First-principles data

| Formula | System | Method | Remark | Rice–Wang change in ideal work of separation per antisite atom, antisite on the Ti fracture surface (negative if embrittling) [eV] |
|---|---|---|---|---|
| Si substituting for Mo at the coincidence interface of tetragonal MoSi2(110) with Ti(0001) | one antisite atom per 0.71 nm², matched at 4:9 surface cells, rotated by 0.1°, Ti strained by 2.8% and 2.5% | RPBE | the same calculation in r2SCAN missed its lab check; an idealized interface, with no sites tried inside the Ti; the conductor would break within itself first | 0.09 |